DFT (r2SCAN) predicts that Ba2SrRuO6 in I4/m, #87 (at 300 K) has a lattice thermal conductivity of 1.0 W/(m K), an isotopically pure lattice thermal conductivity of 1.0 W/(m K), a lattice thermal conductivity in 100 nm grains of 0.99 W/(m K), a lattice thermal diffusivity of 0.46 mm²/s, an isochoric heat capacity of 2.25 MJ/(m³ K) and a heat capacity weighted anharmonic linewidth percent of frequency of 6.7.